crystal & space group & case & theory & remark & result & experimental value \\
\hline
Nb$_{3}$SrF$_{9}$ & P$\bar{1}$ & - & r²SCAN & - & shear modulus 16 GPa; Young's modulus 39 GPa & - \\
La15ReO16Se4S8 & Pmm2 & - & r²SCAN & - & bulk modulus 80 GPa & - \\
ScAsTe & P4/nmm & (001)-oriented surface & r²SCAN & - & work function 5.85 eV & - \\
Ti2ON2 & P1 & (11-3) surface & r²SCAN & - & surface energy 1.22 J/m2 & - \\
Ti4Sn14IrNbO40 & P-1 & - & r2SCANh & - & net magnetic moment 0.00 μB/atom & - \\
AgW$_{3}$V$_{5}$Ti & Cmme & - & r²SCAN & the magnetic order is undecided & largest atomic moment 0.26 μB; magnetisation 0.00 T; size of the spin polarisation at Fermi level 0.00 %; lead of parallel spins over the best other order -1 meV per magnetic atom & - \\
BeAl4B2O10 & P21/c & interstitial H & r²SCAN & - & binding energy of one added H atom -3.88 eV; volume that one added H atom takes up 4.3 Å³; change of the cell's net moment with one H atom added 1 μB & - \\
Be2TiO4 & R-3 & (3-1-21) surface & r²SCAN & - & surface energy 1.22 J/m2 & - \\
omega-hafnium & - & (21$\bar{3}$0)-oriented surface & r²SCAN & - & work function 3.94 eV & Hf (P63/mmc): work function = 3.53 eV (thermionic) \\
Ti3ZnGa8 & P4/mmm & - & r²SCAN & - & shear modulus 44 GPa; Young's modulus 117 GPa & - \\
Ag2Pd2O7 & Fd-3m & - & r²SCAN & - & volume 11.3 Å³/atom & - \\
CuPt$_{4}$Ba & P$\bar{6}$m2 & - & r²SCAN & - & density 14.46 g/cm³; energy above competing phases 6 meV/atom; cohesive energy 5.33 eV/atom; states at Fermi level 0.58 per eV per atom & - \\
TlDy15O23(O2) & P1 & - & HSEsol & - & density 8.60 g/cm³; energy above competing phases 24 meV/atom & - \\
Co$_{4}$NdB & P6/mmm & - & r²SCAN & - & formation energy -0.13 eV/atom & - \\
Ga$_{3}$RbO$_{5}$ & Pna2$_{1}$ & - & r²SCAN & - & shear modulus 34 GPa; Young's modulus 88 GPa & - \\
InKB$_{2}$N$_{2}$ & P6$_{3}$/mmc & - & r²SCAN & - & net magnetic moment 0.00 μB/atom & - \\
W$_{5}$Nb$_{4}$Ta$_{12}$NaTe$_{2}$ & P4/mmm & - & r²SCAN & - & formation energy -0.12 eV/atom & - \\
Hg$_{2}$Ag$_{3}$Sc & C2/m & - & r²SCAN & - & volume 19.2 Å³/atom & - \\
Ag2MgSiTe4 & I-4 & interstitial H & r2SCAN+rVV10, against HSE06's band edges & - & defect's donor level, below the conduction-band bottom 1.04 eV; defect's acceptor level, above the valence-band top 0.73 eV; defect's deepest level, from the nearer band edge 0.73 eV; formation energy of interstitial H⁺ at the valence-band top 0.99 eV & - \\
chalcopyrite GaInAs$_{2}$ & - & - & DD-r2SCANH with spin-orbit coupling & - & theoretical band gap 0.69 eV & Ga0.5In0.5As (alloy, F-43m): band gap = 0.72 eV (polycrystal, 300 K, direct, n = 5e16 to 2.5e18 cm-3, photoconductivity) \\
Sc6GeSe5 & C2/m & - & r²SCAN & - & net magnetic moment 0.00 μB/atom & - \\
Sn$_{2}$RbCsP$_{2}$ & P3m1 & - & a fit to the RPA's screening (on r2SCAN's bands) & - & inverse range of the screening 1.13 Å⁻¹ & - \\
MoW$_{7}$ & R$\bar{3}$m & - & r²SCAN & - & formation energy 0.00 eV/atom & - \\
RbSc2Hf4TiN8 & R-3m & - & r²SCAN & - & share of the equilibrium shape on its main form of face 74 %; elongation of the equilibrium shape 1; sphericity of the equilibrium shape 0.56 & - \\